Computed values

At the PBEsol level, Ta2VAlN2 in P4/nmm shows a density of states within about 0.4 eV of the Fermi energy of 0.417 states/eV per atom, a shear modulus (VRH average) of 126.0 GPa, an isotropic Young's modulus in the Voigt–Reuss–Hill (VRH) scheme of 319.3 GPa, an elastic modulus C11 of 418.9 GPa, an elastic modulus C12 of 236.5 GPa and an elastic modulus C13 of 144.2 GPa.

According to HSE06+BSE, Rb2CdF4 in I4/mmm ((001) biaxial strain, ε∥ = +1.6%, ε⊥ = 0) has an EB of the lowest-lying direct exciton of 1.593 eV, an E_opt (first bright exciton) of 5.298 eV and a BSE refractive index at 589 nm of 1.550.

At the PBEsol level, Cs2CaCdP2 in P-4m2 shows a hole effective mass (harmonic mean over directions) of 0.906 m_e, a shear modulus (VRH average) of 15.79 GPa, an isotropic Young's modulus in the Voigt–Reuss–Hill (VRH) scheme of 39.10 GPa, an elastic modulus C11 of 55.97 GPa and an elastic modulus C12 of 15.13 GPa.

At the r2SCAN level, Ni8Sn in I4/mmm (remark: without LO-TO splitting) shows a highest-frequency Γ mode without LO–TO splitting of 276 cm-1.